DFT results

Within r²SCAN, Sr3Ir4Ga4 (space group I-43m) is found to have a cell volume per atom of 21 A^3/atom.
LiV2F6 (space group P-31c) was studied in r2SCAN+rVV10, where its cell volume per atom equals 11 A^3/atom.